Calculated properties

Compound  Space group  Case  Theory  Remark  Result
CaFe2O4-type BaLa2O4  -  (101)-oriented surface  r2SCAN+rVV10  -  surface energy per unit area 1.1 J/m2
ZnMo2F12  R-3  -  r2SCAN+U+rVV10  the magnetic order is undecided  maximum magnetic moment on an individual atom 0.50 μB; Js 0.12 T; min(E_non-FM) − EFM 0.0 meV per magnetic atom